Computed values

We ran r²SCAN on KIrPtGe2 (I-4m2) and found that its plasma frequency ω_p is 3.01 eV, its root mean square (RMS) electron velocity on the Fermi surface is 6.11 ×10⁵ m/s, its product of resistivity and mean free path is 34.2 ×10⁻¹⁶ Ω m², its smallest principal plasma frequency is 1.69 eV, its ω_p,max is 3.49 eV and its ρ × λ (best axis) is 26.5 ×10⁻¹⁶ Ω m². When BaCaMnS3 (Cmcm) is calculated with r²SCAN+rVV10, the unsigned quadrupole coupling constant (QCC) of Ca is 0.546 MHz, the max. NQR freq. (Ca) is 0.117 MHz, the Mn-site V_zz is -2.94 ×10²¹ V/m², the EFG asymmetry parameter η at the Mn site is 0.29, the unsigned quadrupole coupling constant (QCC) of Mn is 23.5 MHz and the max. NQR freq. (Mn) is 6.93 MHz. When MnSnTeO6 (P321) is calculated with r²SCAN+U, the modulus of rigidity is 65.8 GPa, the modulus of elasticity is 173 GPa, the Poisson's ratio ν is 0.31, the D_calc is 6.10 g/cc, the modulus of hydrostatic compression is 150 GPa and the universal elastic anisotropy (A_U) is 0.17. When TiSe2 (P-3c1) is calculated with r²SCAN+rVV10, the DOS at the Fermi level is 0.083 per eV per atom. When K2Ca3Cl8 (C2/m) is calculated with r²SCAN+rVV10, the avg. Bader charge (K) is 0.87 e, the avg. Bader charge (Ca) is 1.59 e and the avg. Bader charge (Cl) is -0.82 e. When Ta2Rh4Zn3 (C2/m) is calculated with r²SCAN, the Ta-site V_zz is 14.1 ×10²¹ V/m², the EFG asymmetry parameter η at the Ta site is 0.16, the unsigned quadrupole coupling constant (QCC) of Ta is 1077 MHz and the max. NQR freq. (Ta) is 230 MHz. We ran r²SCAN+rVV10 on C22H24CoN4O8 (P-1) and found that its E_above_hull is 158 meV/atom, its cohesive energy E_c is 4.98 eV/atom and its D_calc is 1.62 g/cc. When the Mössbauer hyperfine parameters of 193Ir in Y2ZrIr3 (P6_3/mmc) is calculated with r²SCAN, the δ(Ir) relative to metallic Ir is 1.16 mm/s. When Mg10Zn3In3 (P-62m) is calculated with r²SCAN, the imaginary part of the interband dielectric function at 3 eV is 5.4 and the imaginary part of the interband dielectric function at 5 eV is 1.3. We ran r²SCAN+rVV10 on Rb4LiI5 (R-3m) and found that its E_above_hull is 42 meV/atom, its cohesive energy E_c is 2.83 eV/atom, its D_calc is 3.73 g/cc and its formation enthalpy with spin-orbit coupling is -1.593 eV/atom. When V6AuGa (Pm-3) is calculated with r²SCAN, the cell volume per atom is 14.2 A^3/atom. When Zn5Al4 (I4/mmm) is calculated with r²SCAN, the σ_abs/V for a small spherical nanoparticle in water at λ = 400–700 nm is 5.4 μm²/μm³ and the σ_abs/V for a small spherical nanoparticle in water at λ = 700–1350 nm is 0.74 μm²/μm³.